Crystal, Space group, Case, Theory, Remark, Result
(11-20)-oriented trigonal Pb₂SnSTe₂ surface, "P3m1, No. 156", 4.4 Å thick, hybrid DFT (HSE06), -, surface formation energy 0.13 J m⁻²
trigonal In₄N₂PAs, "P3m1, No. 156", "neutral In vacancy defect (Vac_In) (next to 3 N), supercell size: 32 atoms, reference: pure elements", r²SCAN+D4, -, formation enthalpy 4.56 eV
δ-Y₄Zr₃O₁₂, -, -, SevenNet-0+D3(BJ) (machine-learned potential), -, softest optical mode frequency at q = 0 (negative if unstable) 66.77 cm⁻¹
HfTaSi, I4/mmm, -, vdW-DF-cx, -, density of electronic states g(E) within roughly 0.2 eV on either side of the Fermi level 0.438 states/eV per atom
tetragonal CaZrNbVO₈, "I-4m2, No. 119", -, DFT (r2SCAN), -, harmonic mean of the directional hole effective masses 6.522 m_0; Hill shear modulus 49.26 GPa; E_Hill 133.0 GPa; c11 253.6 GPa; c12 75.92 GPa; c13 95.19 GPa
Mo10B5C, P2, close pair, hybrid DFT (HSE06), doubtful: it includes the strain energy of another functional's geometry, E(pair) − E(isolated defects) -0.476 eV
orthorhombic intermetallic BaMg₅Ga₂, "Immm, No. 71", "neutral Mg vacancy defect (Vac_Mg) (9-fold site), supercell size: 32 atoms, reference: pure elements", PET-OMat-S (machine-learned potential), -, formation enthalpy 1.09 eV
rhombohedral intermetallic Ti₅V₈, "R-3m, No. 166", "neutral Ti vacancy defect (Va_Ti) (12-fold site), Ti-rich environment, 52 atoms per supercell", DFT-LDA, doubtful: it includes the strain energy of another functional's geometry, formation enthalpy 2.50 eV
(001)-oriented orthorhombic intermetallic Mn₅Ga₆ surface, "Immm, No. 71", 5.9 Å thick, LDA+SOC, doubtful: it includes the strain energy of another functional's geometry, surface formation energy 1.96 J m⁻²
(100)-oriented tetragonal Sc₄SbTe₃ surface, "I4/mmm, No. 139", 8.7 Å thick, r²SCAN+SOC, doubtful: it includes the strain energy of another functional's geometry, surface formation energy 0.42 J m⁻²
cubic magnesium iron carbide MgFe₃C, "Pm-3m, No. 221", -, PBEsol+DMFT, -, maximum dynamically screened moment of a d shell in the paramagnetic state 1.016 μB; maximum instantaneous local moment of a d shell 1.943 μB; mass enhancement factor 2.786
Li2BaAs2, I4/mmm, "(100) surface, 6.7 Å film", TM, -, CBM depth below vacuum 2.62 eV
trigonal intermetallic FeCo₃Ni₈, "P-31m, No. 162", -, hybrid DFT (HSE06), doubtful: the cell isn't fully relaxed, E_form -0.09 eV atom⁻¹
tetragonal magnesium lanthanum silicide MgLaSi₂, "I4₁/amd, No. 141", "neutral Mg vacancy defect (Vac_Mg), simulation box of 32 atoms", SOGGA11, -, density of electronic states g(E) within roughly 0.4 eV on either side of the Fermi level 0.310 states/eV per atom
(100)-oriented tetragonal intermetallic Ti₂NiAl surface, "I4/mmm, No. 139", 8.2 Å thick, DFT (PBEsol), -, density of electronic states g(E) within roughly 0.2 eV on either side of the Fermi level 0.984 states/eV per atom
orthorhombic intermetallic La₃Au₂, "Fmmm, No. 69", -, MACE-MPA-0 (machine-learned potential), -, mean atomic volume 29.1 A^3/atom